neon–krypton neutral-atom pair in isolation, lowest state found, E(AB) − E(A) − E(B) | scalar-relativistic r2SCAN (remark: this method missed its lab check on noble gases' repulsion below 80 eV) | interatomic potential at 0.45 Å 1010.2 eV | interatomic potential at 0.5 Å 756.5 eV | interatomic potential at 0.6 Å 446.0 eV | interatomic potential at 0.7 Å 264.8 eV | interatomic potential at 0.8 Å 159.1 eV | interatomic potential at 0.9 Å 99.12 eV
chromium–iodine neutral-atom pair in isolation, lowest state found, E(AB) − E(A) − E(B) | scalar-relativistic ωB97M-V (remark: not checked against measurements) | interatomic potential at 0.3 Å 8062.0 eV | interatomic potential at 0.35 Å 5451.2 eV | interatomic potential at 0.4 Å 3836.2 eV | interatomic potential at 0.45 Å 2779.3 eV | interatomic potential at 0.5 Å 2028.3 eV | interatomic potential at 0.6 Å 1099.5 eV
argon–hafnium neutral-atom pair in isolation, lowest state found, E(AB) − E(A) − E(B) | scalar-relativistic LDA (remark: not checked against measurements; lacks spin-orbit coupling, which matters here) | interatomic potential at 1.6 Å 12.53 eV | interatomic potential at 1.8 Å 5.507 eV | interatomic potential at 2 Å 2.362 eV | interatomic potential at 2.2 Å 0.932 eV | interatomic potential at 2.4 Å 0.332 eV | interatomic potential at 2.6 Å 0.094 eV
an isolated pair of neutral V and Pb atoms, lowest electronic state found, relative to the separate atoms | scalar-relativistic CCSD(T) (remark: not checked against measurements) | interatomic potential at 0.45 Å 3381.8 eV | interatomic potential at 0.5 Å 2463.7 eV | interatomic potential at 0.6 Å 1365.6 eV | interatomic potential at 0.7 Å 778.7 eV | interatomic potential at 0.8 Å 466.1 eV | interatomic potential at 0.9 Å 292.8 eV